Calculations on cubic rocksalt (B1) AlN with gallium and gadolinium substituting 4.17% and 4.17% of the cations, respectively (zero pressure, one Al$_{44}$Ga$_{2}$Gd$_{2}$N$_{48}$ SQS) with r2SCAN+rVV10 yield a mean Al charge state from Bader partitioning, positive for electron loss of 2.54 e, a mean Gd charge state from Bader partitioning, positive for electron loss of 1.88 e, a mean Ga charge state from Bader partitioning, positive for electron loss of 1.77 e and a mean N charge state from Bader partitioning, positive for electron loss of -2.48 e.
With r2SCAN+rVV10, we obtain for layered hexagonal (held flat) AlN with Zn on 8.33% of the cation sites and Ti on 8.33% of the cation sites (clamped to the wurtzite phase's (0001) plane at +2% biaxial strain, one quasi-random Al40Zn4Ti4N48 cell) a mean Al charge state from Bader partitioning, positive for electron loss of 2.53 e, a mean Zn charge state from Bader partitioning, positive for electron loss of 1.14 e, a mean Ti charge state from Bader partitioning, positive for electron loss of 2.06 e and a mean N charge state from Bader partitioning, positive for electron loss of -2.37 e.